We ran RPBE on self-diffusion in bulk W (remark: the same calculation in r2SCAN missed its lab check) and found that its migration barrier of the W vacancy is 1.69 eV and its migration barrier of the W self-interstitial is 0.00 eV.